Calculated properties

According to HSE06 on r2SCAN geometries, a Ga atom (neighbours O at 1.91, 1.92, 2.00 and 2.02 Å; nearest metal Ga at 2.87 Å; 1.79 Å from the defect) with the most spin in its sphere at an O vacancy (charge +1; the missing O was bonded to 2 Ga and 1 Zn; nearest metals Ga at 1.8 Å, Ga at 2.1 Å, Zn at 2.4 Å, Ga at 2.8 Å and Ga at 3.2 Å) in amorphous GaZnO_x (Ga/Zn = 5/1) (remark: not checked against measurements; a learned potential made the glass; this method's Ga and In couplings were 30 to 70% too small in two measured radicals; the isotropic part lacks core polarization; this form is never the stable one in HSE06) has an a_iso for ⁶⁹Ga of 2599 MHz, a gallium-69 principal hyperfine value of least magnitude of 2552 MHz, an intermediate-magnitude principal component of the gallium-69 hyperfine interaction of 2554 MHz and a largest-magnitude ⁶⁹Ga A-tensor principal component of 2690 MHz.
According to r²SCAN, a Ga atom (neighbours O at 1.78, 1.80 and 1.86 Å; nearest metal Zn at 3.01 Å; 1.8 Å from the defect) at an O vacancy (charge +1; the missing O was bonded to 2 Ga and 1 Zn; nearest metals Ga at 1.8 Å, Ga at 1.9 Å, Zn at 2.1 Å, Ga at 3.2 Å and In at 3.5 Å) in amorphous In-Ga-Zn-O (In:Ga:Zn = 10:1:1) (remark: not checked against measurements; a learned potential made the glass; it may ionize in a larger cell; this method's Ga and In couplings were 30 to 70% too small in two measured radicals; the isotropic part lacks core polarization; this form is never the stable one in HSE06) has an a_iso for ⁶⁹Ga of 602 MHz, a gallium-69 principal hyperfine value of least magnitude of 566 MHz, an intermediate-magnitude principal component of the gallium-69 hyperfine interaction of 568 MHz and a largest-magnitude ⁶⁹Ga A-tensor principal component of 673 MHz.
According to HSE06 on r2SCAN geometries, a Ga atom (neighbours O at 1.81, 1.81 and 1.89 Å; nearest metal Ga at 2.94 Å; 1.81 Å from the defect) with the most spin in its sphere at an O vacancy (charge +1; the missing O was bonded to 1 In and 2 Ga; nearest metals In at 1.8 Å, Ga at 1.8 Å, Ga at 2.8 Å, Ga at 3.2 Å and Zn at 3.6 Å) in reduced-density amorphous InGaZnO4 (ρ = 4.75 g cm⁻³) (remark: not checked against measurements; a learned potential made the glass; this method's Ga and In couplings were 30 to 70% too small in two measured radicals; the isotropic part lacks core polarization; this form is never the stable one in HSE06) has an a_iso for ⁶⁹Ga of 1229 MHz, a gallium-69 principal hyperfine value of least magnitude of 1167 MHz, an intermediate-magnitude principal component of the gallium-69 hyperfine interaction of 1169 MHz and a largest-magnitude ⁶⁹Ga A-tensor principal component of 1353 MHz.
At the r²SCAN level, a Ga atom (neighbours O at 1.83, 1.85, 1.86 and 1.92 Å; nearest metal Zn at 2.93 Å; 6.03 Å from the defect) at an O vacancy holding one H (charge 0; as H on metal; the missing O was bonded to 3 Ga; nearest metals Ga at 1.8 Å, Ga at 1.9 Å, Ga at 2.3 Å, Zn at 3.1 Å and Zn at 3.2 Å) in amorphous GaZnO_x (Ga/Zn = 1/1) (remark: not checked against measurements; a learned potential made the glass; this method's Ga and In couplings were 30 to 70% too small in two measured radicals; the isotropic part lacks core polarization; this form is never the stable one in HSE06) shows an a_iso for ⁶⁹Ga of -17.5 MHz, a gallium-69 principal hyperfine value of least magnitude of -16.9 MHz, an intermediate-magnitude principal component of the gallium-69 hyperfine interaction of -17.5 MHz and a largest-magnitude ⁶⁹Ga A-tensor principal component of -18.1 MHz.